DFT results

ferroelectric LiNbO3 (R3c, no. 161), P = 6 GPa | HSE06@PBE | calculated band gap: 5.52 eV; vs measured: LiNbO3 (R3c) at ambient pressure: optical gap = 3.72 eV (single crystal, nominally pure, congruent composition (Li-deficient), optical transmission edge)
orthorhombic GdScO3 | PBE | calculated band gap: 3.18 eV
CoAuIn2 (Cmmm) | PBEsol | calculated band gap: 0.00 eV
wurtzite SiGe (P63mc) | PBE0@PBE | calculated band gap: 1.59 eV; vs measured: Si0.5Ge0.5 (alloy, amorphous): optical gap = 1.45 eV (film, hydrogenated a-Si,Ge:H, about 50 at.% Ge, glow discharge, Tauc plot)
Sn3Ge3N8 (R3, no. 146) | PBE | calculated band gap: 0.46 eV
SnS (Pnma, no. 62), -2.4% isotropic strain within the (010) plane | PBEsol | calculated band gap: 0.58 eV; vs measured: unstrained SnS (Pnma): band gap = 1.08 eV (300 K, optical absorption)
Co2GeSi (P21, no. 4), [001], [010] shear strain component = +3% | PBEsol | calculated band gap: 0.00 eV
PbCd4Se5 (Imm2, no. 44), (010) in-plane biaxial strain of +1.5%, no out-of-plane cell relaxation | HSE06@PBE | calculated band gap: 1.61 eV
Ga2AlP3 (I-4m2) | PBE | calculated band gap: 1.61 eV
Pd3Cu3Sn2 (Pmm2, no. 25) | PBEsol | calculated band gap: 0.00 eV
In5AlSb6 (P3m1, no. 156) | HSE06 | calculated band gap: 0.62 eV
PbTe (P63/mmc, no. 194) | GW (G₀W₀@LDA) | calculated band gap: 1.33 eV; vs measured: PbTe (Fm-3m): band gap = 0.31 eV (direct)